Compound & Symmetry & System & Method & Remark & ¹⁷⁷Hf Fermi contact hyperfine interaction [MHz] & ¹⁷⁷Hf anisotropic hyperfine parameter b (A∥ = a + 2b) [MHz] \\
\hline
HfO2 & Pca21 & Mg on Hf's site, charge -1, spin 1/2, about C1 symmetry, nucleus: Hf with 7 O at 2.02 to 2.26 Å, 2.26 Å from the atom with the most spin & r²SCAN on HSE06 geometries & this charge is never the stable one; the electron may be partly the host's own; the isotropic part lacks core polarization & -15.3 & -0.61 \\
HfZrO$_4$ & Pc & lanthanum-for-hafnium substitution paired with the oxygen vacancy, polar orthorhombic phase, Hf and Zr in alternate (001) planes, charge +2, spin 1/2, on the O site with 2 Hf and 1 Zr at a mean 2.11 Å, about C1 symmetry, nucleus: Hf with 7 O at 2.01 to 2.24 Å, 2.2 Å from the atom with the most spin & HSE06 & the defect's images may have set the spin's place; the isotropic part lacks core polarization & -22.2 & -0.81 \\